Calculations on tetragonal RhPt5 (space group P4/mmm, tetragonal) (non-spin-polarized) with r2SCAN yield a bulk modulus of 275 GPa.